Within r2SCAN molecular dynamics, the recoil ejection of Cl from the surface of Si(100)-(2×1), with one OH and one H on each dimer, and every OH on the same side of the row, then modified (OH replaced by Cl: 0.8 per nm²) (kick along the outward normal to the Cl atom, which has 1 Cl-Si bond to the surface and lies 0.14 Å below the highest atom, 1.18 nm² cell at 0 K, one trajectory after a recoil of 4.953 eV) is found to have a site-projected magnetic moment of the Cl (atomic spheres) at 10.3 fs of 0.00 μB, a site-projected magnetic moment of the Cl (atomic spheres) at 22.3 fs of 0.00 μB, a site-projected magnetic moment of the Cl (atomic spheres) at 35.8 fs of 0.00 μB, a site-projected magnetic moment of the Cl (atomic spheres) at 53.8 fs of 0.00 μB and a site-projected magnetic moment of the Cl (atomic spheres) at 74.8 fs of 0.42 μB. Within ωB97X-D3(BJ), gaseous AlH(iBu)⁺ (singlet, cation of: hydrido(isobutyl)aluminium) is found to have a vibrational zero-point energy of 3.491 eV. O-deficient orthorhombic Pca2_1 Hf0.5Zr0.5O2 with uncompensated vacancies on 3.12% of the O sites ((111) film with ε_xx = ε_yy = 0% in the film plane, one quasirandom Hf16Zr16O62 supercell, monodomain, index 1 for the long axis, index 3 for the polarization direction relative to fluorite) was studied in DFT-r2SCAN (remark: not checked against measurements), where its piezoelectric tensor component e33 equals -1.67 C/m², its piezoelectric tensor component e31 equals -1.62 C/m², its piezoelectric tensor component e32 equals -1.57 C/m², its piezoelectric tensor component e15 equals -0.25 C/m² and its piezoelectric tensor component e24 equals 0.67 C/m². A Ga atom (bonded to 4 O at 1.81 to 1.88 Å) in amorphous GaZnO_x (Ga/Zn = 5/1) (non-defective cell, melt-quench realization 1) was studied in HSE06 on r2SCAN geometries (remark: such values missed their lab check; a learned potential made the glass), where its ⁷¹Ga quadrupole coupling C_Q (eQV_zz/h) equals -10.9 MHz.